Computed values

Formula & Space group & Theory & Bulk modulus B [GPa] \\
\hline
LiSr6Y2O9 & No. 162 & DFT (r2SCAN) & 100 \\